DFT results

Formula, Symmetry, Theory, Remark, "E_mix (ref. SnSSe and GeSSe, both Pccm) [meV/atom]"
SnGeS2Se2, P222, r²SCAN50, doubtful: it includes the strain energy of another functional's geometry, 3.475